Simulation summary

Crystal  Symmetry  Theory  Result
Li8Mg  I4/mmm  r2SCAN  magnetic moment 0.00 μ_B/atom
chalcopyrite-type P2SiZn  -  HSE06 with spin-orbit coupling where it matters, at 300 K  density of states effective mass of holes calculated with the HSE06 hybrid functional 0.51 m₀